{"compound": "non-crystalline Ga₂O₃", "system": "reaction Ga-O + H2S → Ga-SH + H-O of one molecule with one Ga-O bond, at one 2.01 Å bond picked as typical, with the attacked Ga bonded to 6 O, and the leaving O to 3 Ga at angles of 107° and 131° to the bond", "method": "r²SCAN+rVV10", "remark": "a learned potential made the glass", "theoretical gap of the cell at Γ (before the molecule comes) [eV]": 2.40, "theoretical gap of the cell at Γ (with the molecule beside it, before it reacts) [eV]": 2.40, "theoretical gap of the cell at Γ (at the transition state) [eV]": 2.34, "theoretical gap of the cell at Γ (in the product) [eV]": 2.56}
{"compound": "α-quartz SiO₂(0001) covered with geminal silanols at a density of 9.7 nm⁻²", "system": "band of the antisymmetric deformation of CH3 bonded to Si (6 modes per cell) at the reacting site after the step O-H* + SiMe3(NMe2) → O-SiMe3* + HNMe2, 1.4 nm² cell", "method": "rev-vdW-DF2", "remark": "such values missed their lab check in r2SCAN+rVV10; the product may have lower forms", "harmonic wavenumber (intensity-weighted mean) [cm-1]": 1415}
{"compound": "2H-aluminum nitride", "system": "Si_{Al}–B_{Al}, charge +1, C1 symmetry, atom: the defect's Si, with 4 N as neighbours", "method": "r2SCAN", "single-atom (Einstein) wavenumber (stiffest axis, with all other atoms held) [cm-1]": 598, "single-atom (Einstein) wavenumber (middle axis, with all other atoms held) [cm-1]": 539, "single-atom (Einstein) wavenumber (softest axis, with all other atoms held) [cm-1]": 530}
{"compound": "amorphous In-Ga mixed oxide with a molar In-to-Ga ratio of 3:1", "system": "O atom (neighbours Ga at 1.90 Å (which has 6 O), In at 2.15 Å (5 O), In at 2.29 Å (6 O)), defect-free, quenched sample 6, 1 eV broadening, energy scale calibrated to ZnO's measured peak", "method": "r²SCAN with a full core hole", "remark": "such values missed their lab check; a learned potential made the glass", "onset of the O K-edge absorption (where the cross-section reaches 0.25 Mb) [eV]": 530.93, "centroid of the O K-edge absorption (over 528 to 548 eV) [eV]": 538.43, "peak energy of the O K-edge absorption (1st of 4 peaks) [eV]": 532.3, "peak energy of the O K-edge absorption (2nd of 4 peaks) [eV]": 534.2, "peak energy of the O K-edge absorption (3rd of 4 peaks) [eV]": 539.2, "peak energy of the O K-edge absorption (4th of 4 peaks) [eV]": 542.5}
{"compound": "bare W(110) surface", "system": "Al atom (in CH3Al; bonded to C, and to 4 W of the surface) of the adsorbed product of the step AlMe2* → AlMe* + Me* (earlier: AlMe3 monomer dissociates at its bond to Me), coverage 0.88 per nm²", "method": "r²SCAN+rVV10", "remark": "the product may have lower forms", "bond length Al-C [Å]": 1.96, "shortest bond length Al-W (to the surface) [Å]": 2.62, "longest bond length Al-W (to the surface) [Å]": 3.01, "height above the adsorbate-free surface's top heavy atom [Å]": 2.1}
{"compound": "bixbyite yttria", "system": "Hᵢ–Ge_{Y}, charge +1, spin 1/2, on the Y site with 6 O at a mean 2.28 Å, about C1 symmetry, nucleus: O with 1 Ge at 1.85 Å and 3 Y at 2.33 to 2.54 Å, 1.85 Å from the atom with the most spin", "method": "HSE06", "remark": "this charge is never the stable one", "isotropic ¹⁷O hyperfine coupling a [MHz]": -68.0, "axial ¹⁷O hyperfine coupling b (A∥ = a + 2b) [MHz]": -20.1, "quadrupole coupling eQVzz/h of ¹⁷O [MHz]": -5.01, "field-gradient asymmetry η": 0.41, "net spin on the atom (in its Voronoi cell) [electrons]": 0.120, "net s spin on the atom (in its PAW sphere) [electrons]": 0.008}
{"compound": "Si–Si bond rupture in aqueous medium with HF₂⁻ as the etching species (silicon represented by the cluster Si(SiH₃)F₂–SiH₃)", "system": "2 further explicit waters, etchant at 1 mol/L, associative path", "method": "DLPNO-CCSD(T)/CBS//B3LYP-D4 plus ωB97M-V/SMD solvation", "remark": "this method missed its lab check", "Gibbs energy of the reactant complex relative to the separated reactants (25 °C) [kJ/mol]": 26.8, "Gibbs energy of the first intermediate relative to the separated reactants (adduct, 25 °C) [kJ/mol]": 2.4, "Gibbs energy of the second transition state relative to the separated reactants (Si-Si breaks, 25 °C) [kJ/mol]": 64.2, "Gibbs energy of the second intermediate relative to the separated reactants (with the bond broken and a new group on the center, 25 °C) [kJ/mol]": 57.6, "Gibbs energy of the product complex relative to the separated reactants (25 °C) [kJ/mol]": -140.3}
{"compound": "scission of Si₃H₈* into SiH₃SiH₂* and SiH₃* on Si-terminated TiSi₂ (111) in the C54 structure, precovered with 10.3 CH₃ per nm²", "system": "1.36 nm² cell", "method": "RPBE//rev-vdW-DF2", "remark": "the surface itself rearranges; it may split as it lands; the layer has a lower arrangement that the search missed; may include a further rebuilding of the surface; only an estimate, as no saddle converged; the reactant is unbound in this method, so this means little", "activation barrier from the adsorbed reactant [eV]": 3.35}
{"compound": "amorphous In-Ga-Zn oxide (In:Ga:Zn = 3:2:1)", "system": "Zn atom (bonded to 6 O; to 5 O without the defect; 2.61 Å from the defect) at interstitial H (charge -1; as a hydroxyl; nearest metals Zn at 2.4 Å, Zn at 2.6 Å, Ga at 2.7 Å, In at 2.7 Å and In at 3.0 Å)", "method": "r2SCAN", "remark": "such values missed their lab check; a learned potential made the glass; metals trap two of the electrons, and in HSE06 such forms are almost never as stable as charge +1; includes a lasting rearrangement of the glass", "quadrupole coupling C_Q of ⁶⁷Zn [MHz]": -5.0, "field-gradient asymmetry η": 0.86}
{"compound": "amorphous In-Ga-Zn oxide (In:Ga:Zn = 2:3:1)", "system": "O atom (bonded to 2 Ga and 2 Zn at 1.90 to 2.18 Å), defect-free, quenched sample 4", "method": "LAK on r²SCAN geometries", "remark": "such values missed their lab check; a learned potential made the glass", "quadrupole coupling C_Q of ¹⁷O [MHz]": 3.35}
{"compound": "the gas-phase protolysis RuOF4 + H2O2 → RuO(OOH)F3 + HF", "method": "transition-state theory with Eckart tunneling on ωB97M-V//ωB97X-D3(BJ)", "remark": "this method missed its lab check on rates", "log10 of the rate constant in cm³ molecule⁻¹ s⁻¹ (100 °C, high-pressure limit)": -15.2, "log10 of the rate constant in cm³ molecule⁻¹ s⁻¹ (200 °C, high-pressure limit)": -15.0, "log10 of the rate constant in cm³ molecule⁻¹ s⁻¹ (300 °C, high-pressure limit)": -14.8, "log10 of the rate constant in cm³ molecule⁻¹ s⁻¹ (400 °C, high-pressure limit)": -14.6}
{"compound": "ordered Mg₀.₅Zn₀.₅Se", "space_group": "P-4m2", "system": "Nb_{Mg}, an ordered alloy", "method": "r²SCAN+rVV10", "remark": "the spin is unsure", "unpaired electrons (charge +3)": 0.0, "unpaired electrons (charge +2)": 1, "unpaired electrons (charge +1)": 2, "unpaired electrons (charge 0)": 3, "local moment on the Nb atom (charge +2, in its PAW sphere) [μB]": 0.76, "local moment on the Nb atom (charge +1, in its PAW sphere) [μB]": 1.43}
{"compound": "hexagonal gallium(III) nitride", "system": "La_{Ga}, charge +1, 1 unpaired electron, no free-carrier scattering, 1e20 defects/cm³, averaged over directions", "method": "r²SCAN + T-matrix and Boltzmann transport", "remark": "this method missed its lab check on dopants that give free carriers; the defect's scattering is probably a little low; leaves out scattering by the defect's spin or reorientation; rough, as its electronic state depends on the k-points; sensitive to a small gap between the defect's levels", "lattice thermal conductivity at 300 K (free paths limited by boundaries to 20 nm) [W/(m K)]": 15.3, "lattice thermal conductivity at 300 K (free paths limited by boundaries to 100 nm) [W/(m K)]": 30.3, "lattice thermal conductivity at 300 K (free paths limited by boundaries to 1000 nm) [W/(m K)]": 45.7}
{"compound": "near-interface Si dangling bond (back bonds: 2 Si, 1 O) in HfSiO₄ on Si(001)", "system": "0.7 Å into the Si from interface 1, the upper (001) face of Si against HfSiO4, total charge 0, reaction: Si• + H2O → Si-OH + H", "method": "r2SCAN", "remark": "one path at one site in one model; the start was held apart, and is no minimum; the released atom ends up bonded, not free; more than one step, with one saddle converged; the path dips below its start; only H's modes are counted; not checked against measurements", "zero-point correction to the forward barrier (with hydrogen) [eV]": -0.212, "zero-point correction to the forward barrier (with deuterium) [eV]": -0.150, "zero-point correction to the reverse barrier (with hydrogen) [eV]": -0.086, "zero-point correction to the reverse barrier (with deuterium) [eV]": -0.061, "zero-point correction to the reaction energy (with hydrogen) [eV]": -0.125, "zero-point correction to the reaction energy (with deuterium) [eV]": -0.089}
{"compound": "O vacancy capturing one H in amorphous In-Mg-O (In:Mg = 5:1)", "system": "charge +1, with H bonded to In at 1.84 Å, In at 2.09 Å, and 2.68 Å from the nearest O", "method": "r2SCAN", "remark": "a learned potential made the glass; this method's wavenumbers just missed their lab check", "highest harmonic wavenumber of H [cm-1]": 1434, "Bader charge of H [e]": -0.45}
{"compound": "monoclinic zirconium dioxide", "system": "Si_{Zr}–Mg_{Zr}, in its lowest form at each charge", "method": "r2SCAN", "remark": "not checked against measurements", "relaxation volume (charge -2, Fermi level at the valence band top) [Å³]": 3.8, "relaxation volume (charge -2, Fermi level at the conduction band bottom) [Å³]": 3.6, "slope of the formation energy with tensile biaxial strain in the (001) plane (charge -2, Fermi level at the valence band top) [meV/%]": 113, "slope of the formation energy with tensile strain under uniaxial stress along [100] (charge -2, Fermi level at the valence band top) [meV/%]": -48}